Computed values

With DFT-PBEsol, we obtain for YSc3AlInN6 (Pmm2) (+1.6% uniaxial strain along [100]) a longest distance from N to its first shell of neighbours of 2.328 Å and a mean transverse strain of -0.335 %.
Calculations on M'-YTaO4 (P2/c) (+0.8% biaxial strain in the (001) plane) with DFT-PBE (remark: without LO-TO splitting) yield a highest zone-center phonon frequency of 782 cm⁻¹. Measurements on unstrained YTaO4 (M' (modified monoclinic), P2/c) find a highest zone-centre phonon of 818 cm⁻¹ (powder, Raman-active modes only, Raman spectroscopy).
With GLLB-SC, we obtain for an ultrathin sheet of SnBrI (in the unit cell of PbBrI) a calculated band gap of 3.54 eV.
Calculations on PbSnSeTe (P4/mmm) (ε_[100] = -1.5%, uniaxial) with DFT-PBE yield an energy relative to the unstrained cell of 1.217 meV/atom and a uniaxial stress, positive in tension of -0.774 GPa.
With DFT-PBEsol, we obtain for Sc3InGaN5 (scandium indium gallium nitride) (I4mm) (ε_[001] = +0.5%, uniaxial) a lattice constant a of 3.158 Å, a lattice constant c of 22.45 Å, a density of 5.776 g/cm³, a mean distance to the nearest neighbour of 2.171 Å, a shortest distance from Sc to its first shell of neighbours of 2.132 Å and a longest distance from Sc to its first shell of neighbours of 2.353 Å.
With PET-MAD-S 1.6 (machine-learned potential), we obtain for AgGeF6 (P-1) a volume of 13.1 Å³ per atom.
With HSE06@PBE, we obtain for Na4RuIrO6 (sodium ruthenium iridium oxide) (C2) a net magnetic moment of 0.25 μB per atom.
Calculations on ordered Cr2S1.5Se1.5 (R3) (ε_[0001] = -0.8%, uniaxial) with DFT-r2SCAN yield a hole mass (harmonic mean over directions) of 0.688 m_e, a largest spin moment on one atom of 2.981 μB, an energy relative to the unstrained cell of 0.320 meV/atom and a uniaxial stress, positive in tension of -0.681 GPa.